{"compound": "MgCdSe2", "space_group": "Pmn21", "system": "temperature: 300", "method": "HSE06 hybrid DFT", "lattice thermal cond. κ_latt ∥ c (T = 300 K, HSE06, Boltzmann eq.) [W m-1 K-1]": 6.50}